{"compound": "Nb4AlC3 (0001) on a MgTe (11-20) substrate", "method": "r2SCAN+rVV10", "shortest interatomic distance across the interface [Å]": 2.83, "dipole-induced potential shift at the interface [eV]": 0.659}
{"compound": "NiSi2 (110) on an InPS4 (100) substrate", "method": "r2SCAN+rVV10", "shortest interatomic distance across the interface [Å]": 2.22, "dipole-induced potential shift at the interface [eV]": -0.501}
{"compound": "PtIn2 (111) on a GaS (0001) substrate", "method": "r2SCAN+rVV10", "shortest interatomic distance across the interface [Å]": 3.01, "dipole-induced potential shift at the interface [eV]": 0.103}
{"compound": "Pnma HfSi(001) on Fd-3m C(111), fit 4", "method": "r2SCAN+rVV10", "shortest interatomic distance across the interface [Å]": 1.97}
{"compound": "TaP (001) on a SnO2 (110) substrate", "method": "r2SCAN+rVV10", "shortest interatomic distance across the interface [Å]": 2.17, "dipole-induced potential shift at the interface [eV]": -1.09}
{"compound": "P63/mmc Ru(0001) on P4mm BaTiO3(110)", "method": "r2SCAN+rVV10", "shortest interatomic distance across the interface [Å]": 2.00, "dipole-induced potential shift at the interface [eV]": 1.46}
{"compound": "Ru (0001) on a LiH (100) substrate, fit 2", "method": "r2SCAN+rVV10", "shortest interatomic distance across the interface [Å]": 1.80, "dipole-induced potential shift at the interface [eV]": 3.81}
{"compound": "Zn (0001) on a cubic ZnS (110) substrate, fit 4", "method": "r2SCAN+rVV10", "shortest interatomic distance across the interface [Å]": 2.39, "dipole-induced potential shift at the interface [eV]": -0.491}